Simulation summary

Crystal; Space group; Case; Theory; Remark; Result
Mg₄ZnO₅; I4/mmm; -; revPBE+D3(BJ); -; theoretical band gap 3.01 eV
SnGeSe2; Pmc21; sheet, 3 layers; r2SCAN; doubtful; electron affinity (EA) 3.22 eV
α-AgF₂; -; isolated sheet, 1 layer; vdW-DF; -; WF 7.72 eV
CuInTe2; I-42d; (110) surface, 4.4 Å film; RPBE; -; electron affinity (EA) 3.74 eV